First-principles data

1. cubic ordered Sn$_{0.125}$Si$_{0.875}$ [P$\bar{4}$3m, cubic], neutral vacancy on the tin sublattice (VSn), 64-atom cell, Sn-rich growth conditions: MACE-MPA-0 (machine-learned potential) formation enthalpy 1.85 eV
2. scheelite-type silver perrhenate, neutral vacancy on the oxygen sublattice (VO), 24-atom simulation cell, with respect to the elemental phases: r2SCAN meta-GGA formation enthalpy 3.71 eV
3. tetragonal Si$_3$CGe$_2$ [I$\bar{4}$m2, tetragonal], neutral silicon antisite on the germanium site (SiGe), 30-atom simulation cell, with respect to the elemental phases: DFT (PBEsol) formation enthalpy -0.42 eV
4. tetragonal Ni$_2$LaP$_2$ [I4/mmm, tetragonal], neutral vacancy on the nickel sublattice (VNi), 25-atom simulation cell, with respect to the elemental phases: rSCAN (remark: doubtful: it includes the strain energy of another functional's geometry) formation enthalpy 0.80 eV
5. tetragonal ruthenium dioxide [P4$_2$/mnm, tetragonal], neutral interstitial oxygen ($\mathrm{O_{i}}$), 24-atom cell, Ru-rich growth conditions: PET-OMat-S (machine-learned potential) formation enthalpy 4.56 eV
6. SiGe3N4O2 [P1], neutral H interstitial, 30-atom cell, from the pure elements: revPBE (remark: doubtful: it includes the strain energy of another functional's geometry) formation enthalpy 1.96 eV
7. Al4P3As [Cm], neutral As-on-Al antisite (site 1 of 4), 48-atom cell, from the pure elements: revTPSS (remark: doubtful: it includes the strain energy of another functional's geometry) formation enthalpy 2.67 eV
8. trigonal lithium iodate [P3, trigonal], neutral vacancy on the iodine sublattice (VI), 30-atom simulation cell, with respect to the elemental phases: r2SCAN meta-GGA formation enthalpy 6.70 eV